Simulation summary

| Formula | Symmetry | Functional | Cross-section at the first peak of the O K edge by the Bethe-Salpeter equation [Mb] |
|---|---|---|---|
| trigonal Ba3ZnTa2O9 | P-3m1 | the Bethe-Salpeter equation for an X-ray absorption spectrum (on r²SCAN's bands) | 1.81 |